Simulation summary

- vertical stack of monolayer HfS<sub>2</sub> (top) and polar monolayer CuBiP<sub>2</sub>S<sub>6</sub> (bottom), √3×√3 supercell stacked on 1×1 with a 30° rotation, lattice mismatch taken up by the polar layer, whose dipole points towards the HfS<sub>2</sub> on its side with Cu: rev-vdW-DF2 (remark: not checked against measurements) computed band gap 0.74 eV